First-principles data

trigonal ZrWC in P3m1, (11-20) slab, 7.8 Å thick layer by SevenNet-l3i5 (machine-learned potential) => γ_surf 2.82 J/m²